Calculated properties

With HSE, we obtain for (N_O + F) near the a-SiO2/a-InGaZnO4 interface (model 2) (3.5 Å from interface 1 on the amorphous InGaZnO4 side) (remark: one site in one model; includes a wider rearrangement of the stack; an unsure charge correction; not checked against measurements) a DFT reaction energy of passivation against F2 molecules, E_F at mid-gap in amorphous InGaZnO4 (negative values exothermic) of -2.01 eV and a ΔE_pass for HF → passivated defect + 1/2 H2, E_F at midgap of a-InGaZnO4 (negative = exothermic) of 0.89 eV. Calculations on the oxygen vacancy with an added fluorine atom near the interface of amorphous Al2O3 deposited on β-Ga2O3(-201) (3.1 Å from interface 1 on the amorphous Al2O3 side) with r²SCAN (remark: one site in one model; a lower structure may be missing; not checked against measurements) yield a passivation reaction energy (negative if exothermic) exchanging atoms with F2 molecules (Fermi level at mid-gap of β-Ga2O3) of -4.04 eV and a passivation reaction energy (negative if exothermic) from HF, releasing 1/2 H2 (Fermi level at mid-gap of β-Ga2O3) of -1.22 eV. Calculations on a vacancy on an As site with F incorporated, near the interface of Al2O3 on GaAs(001) with Ga termination (d = 1.7 Å into GaAs, measured from interface 1 (Al2O3 on the upper, cation-terminated (001) face of GaAs)) with HISS (remark: one site in one model; the defect moves or rebonds away from this site; includes a wider rearrangement of the stack; a lower state of another sort isn't counted; its depth differs with its charge; not checked against measurements) yield a passivation energy ΔE_pass w.r.t. molecular F2 at E_F − E_VBM = E_g/2 in GaAs (< 0 if exothermic) of -4.55 eV and a HF-based passivation reaction energy with 1/2 H2 by-product (negative if exothermic), Fermi energy at mid-gap of GaAs of -1.50 eV. With r²SCAN, we obtain for Sn_In with added F near the a-HfO2/a-In2O3 interface (6.6 Å from interface 1 on the amorphous In2O3 side) (remark: one site in one model; the passivant doesn't stay bonded at the defect; includes a wider rearrangement of the stack; not checked against measurements) a DFT reaction energy of passivation against F2 molecules, E_F at mid-gap in amorphous In2O3 (negative values exothermic) of -2.08 eV and a ΔE_pass for HF → passivated defect + 1/2 H2, E_F at midgap of a-In2O3 (negative = exothermic) of 0.73 eV. Calculations on an O vacancy with added 2 F near the interface of SiO2 on Si0.5Ge0.5(001) strained to Si (0.3 Å into the Si0.5Ge0.5 from interface 1) with HISS (remark: one site in one model; not checked against measurements) yield a passivation energy ΔE_pass w.r.t. molecular F2 at E_F − E_VBM = E_g/2 in Si0.5Ge0.5 (< 0 if exothermic) of -8.57 eV and a passivation reaction energy (negative if exothermic) from 2 HF, releasing H2 (Fermi level at mid-gap of Si0.5Ge0.5) of -2.48 eV. Calculations on an O dangling bond (backed by one Si) with added F near the interface of SiO2 on Si(001) (4.0 Å from interface 1 on the amorphous SiO2 side) with r²SCAN (remark: one site in one model; the site was built around H, so may be tight; a lower structure may be missing; the passivant doesn't stay bonded at the defect; the defect moves or rebonds away from this site; not checked against measurements) yield a defect passivation energy with chemical potentials set by F2 molecules (Fermi energy at Si midgap, negative if exothermic) of -1.37 eV and an energy of passivation by HF with elimination of 1/2 H2 (E_F midway between the Si VBM and CBM, negative if exothermic) of 1.45 eV. Calculations on an N vacancy with added F near the interface of Si3N4 on the polar faces of GaN (3.9 Å into the GaN from interface 1, the Ga face, (0001), of GaN against Si3N4) with r²SCAN (remark: one site in one model; not checked against measurements) yield a passivation energy ΔE_pass w.r.t. molecular F2 at E_F − E_VBM = E_g/2 in GaN (< 0 if exothermic) of -4.30 eV and a HF-based passivation reaction energy with 1/2 H2 by-product (negative if exothermic), Fermi energy at mid-gap of GaN of -1.49 eV. With HSE06+D3(BJ), we obtain for a Se vacancy with added F near the interface of h-BN on monolayer WSe2 (1.6 Å from interface 1, on the WSe2 monolayer side) (remark: one site in one model; includes a wider rearrangement of the stack; not checked against measurements) a passivation reaction energy (negative if exothermic) exchanging atoms with F2 molecules at a Fermi level at mid-gap of monolayer WSe2 of -3.34 eV and a passivation reaction energy (negative if exothermic) from HF, releasing 1/2 H2 (Fermi level at mid-gap of monolayer WSe2) of -0.44 eV.